Calculated properties

orthorhombic intermetallic Co$_3$Pt$_3$Ni$_2$ (Fmmm) / EAM (force field) (remark: doubtful: the cell and its end members may not have kept one structure) / ΔE$_{mix}$ vs. Pm-3m Co$_3$Ni and Pm-3m Pt$_3$Ni -96.08 meV/atom